Calculated properties

Task: estimate the HSE06 + SOC result for Sr₂CaAsN (Imma, orthorhombic).
Answer: ratio of a-axis electrical conductivity to relaxation time at 600 K without doping 9.4e-05 ×10¹⁸ per Ω m s, ratio of a-axis electrical conductivity to relaxation time at 900 K without doping 0.0058 ×10¹⁸ per Ω m s, undoped electrical conductivity over relaxation time along the b axis at 600 K 3.5e-05 ×10¹⁸ per Ω m s, undoped electrical conductivity over relaxation time along the b axis at 900 K 0.0025 ×10¹⁸ per Ω m s, conductivity-to-relaxation-time ratio (undoped, c direction, 600 K) 6.2e-05 ×10¹⁸ per Ω m s and conductivity-to-relaxation-time ratio (undoped, c direction, 900 K) 0.0042 ×10¹⁸ per Ω m s

Q: What does G₀W₀@HSE06 give for jeppeite (potassium hexatitanate) (C2/m, monoclinic) (geometry optimized with r2SCAN)?
A: The computed electronic band gap is 5.01 eV.
As measured, K2Ti6O13 (C2/m) has a band gap of 3.5 eV (powder).

Task: estimate the r²SCAN result for gold-197 Mössbauer spectra of MgNiAu₂O₆ (C2/c, monoclinic).
Answer: Au Mössbauer ΔEQ 0.71 mm/s, Vzz at the Au nucleus 5.92 ×10²¹ V/m² and (Vxx − Vyy)/Vzz at the Au site 0.91

Q: What does r2SCAN + SOC give for Ga₂AlSb₃ (I4̄m2, tetragonal) (remark: The undoped crystal's own electrons and holes change the coefficient by 10 μV/K or more up to 10¹⁹ per cm³ at 900 K, and the second set's often at heavier doping and lower temperature too. Those values hang on the gap, and on giving electrons and holes the same relaxation time. r2SCAN usually makes a gap too narrow. HSE06 gives these bands a gap of 0.96 eV)?
A: The undoped Seebeck coefficient at 300 K is -627 uV/K.

Task: estimate the r2SCAN + SOC result for Fe₇Co (C2/m, monoclinic).
Answer: magnetocrystalline anisotropy coefficient 0.29 MJ/m³, magnetocrystalline anisotropy (MCA) 0.021 meV per magnetic atom, μ₀H_K 0.28 T, dimensionless magnetic hardness (κ) 0.24 and BH_max limit 512 kJ/m³

Task: estimate the r2SCAN + SOC result for Y2FeZnC (P4/mmm).
Answer: orbital moment μL of Fe for spins parallel to the a axis 0.028 μ_B

Q: What does r2SCAN with HSE06 band edges give for a Ti vacancy in Ruddlesden–Popper Sr₃Ti₂O₇ (I4/mmm, tetragonal) (under the most favorable growth conditions for the defect)?
A: The ΔEf(q = +2) with the Fermi energy at the VBM is 3.71 eV, the ΔEf(q = 0) with the Fermi energy at the VBM is 5.33 eV, the ΔEf(q = -1) with the Fermi energy at the VBM is 6.59 eV, the ΔEf(q = -2) with the Fermi energy at the VBM is 7.84 eV, the ΔEf(q = -3) with the Fermi energy at the VBM is 9.11 eV and the ΔEf(q = -4) with the Fermi energy at the VBM is 10.32 eV.

Task: estimate the r2SCAN with HSE06 band edges result for vanadium incorporated on the Nb sublattice in wolframite-type indium orthoniobate (under the most favorable growth conditions for the defect).
Answer: formation energy ΔEf with the Fermi level at the center of the bandgap 0.51 eV